First-principles data

Calculations on Fe₂GaAs (P2₁, No. 4) with MACE-MPA-0 (machine-learned potential) (remark: without LO-TO splitting) yield a highest-frequency Γ mode without LO–TO splitting of 238 cm-1.
With MACE-MPA-0 (machine-learned potential), we obtain for cubic CsPbF₃ (ε_biax = +2% in the (001) plane) (remark: without LO-TO splitting) a highest-frequency Γ mode without LO–TO splitting of 149 cm-1.
Calculations on MgZnO₂ (R3m, No. 160) (ε_biax = -1.2% in the (0001) plane) with r2SCAN+D3(BJ)-ATM (remark: without LO-TO splitting) yield a highest-frequency Γ mode without LO–TO splitting of 571 cm-1.
With Stillinger-Weber (force field), we obtain for a two-dimensional (2D) nanosheet of WMoSe₄ (uniaxial strain of +1.5% in the sheet plane, transverse to the shortest primitive vector, no Poisson relaxation) (remark: without LO-TO splitting) a highest-frequency Γ mode without LO–TO splitting of 391 cm-1.
With PBE, we obtain for SnGe2Si3N8 (Pm) (+2% uniaxial strain along [001]) (remark: without LO-TO splitting) a highest-frequency Γ mode without LO–TO splitting of 1002 cm-1.
With PBEsol, we obtain for Ba₂SrTi₃O₉ (P3̄m1, No. 164) (remark: without LO-TO splitting) a highest-frequency Γ mode without LO–TO splitting of 767 cm-1.
With SevenNet-l3i5 (machine-learned potential), we obtain for NbTiN2 (P-6) (remark: without LO-TO splitting) a highest-frequency Γ mode without LO–TO splitting of 623 cm-1.
Calculations on HfGeO4 (Pc) with MACE-MPA-0 (machine-learned potential) (remark: without LO-TO splitting) yield a highest-frequency Γ mode without LO–TO splitting of 740 cm-1.